Calculated properties

| compound | symmetry | system | theory | remark | net spin moment [Bohr magnetons per atom] |
|---|---|---|---|---|---|
| Ce2BiO2 | I4/mmm | - | hybrid DFT (HSE06) | doubtful: it relaxed to a cell whose proportions differ from the given one's by over 8% | 0.42 |
| VF$_2$Cl$_2$ | P2/c, No. 13 | at p = 6 GPa | HSE06+D3(BJ) | - | 0.20 |
| MnIn$_2$S$_2$Se$_2$ | P1, No. 1 | - | DFT (r2SCAN) | - | 0.71 |
| NbCoMo$_4$ | Cmmm, No. 65 | lattice parameters set to NbWMo$_4$ values | DFT (PBEsol) | - | 0.32 |